| Compound | Space group | Functional | Remark | Maximum zone-center phonon frequency (no LO-TO splitting) [cm⁻¹] |
|---|---|---|---|---|
| VO2F | P21/c | r²SCAN+rVV10 | without LO-TO splitting | 1026 |